Computed values

| Formula | Space group | Case | Method | 1D u$_{rms}$(Au) at 298 K (r2SCAN) [Å] |
|---|---|---|---|---|
| Ba$_{2}$LaAuO$_{6}$ | No. 12 | element: Au | r2SCAN, harmonic | 0.056 |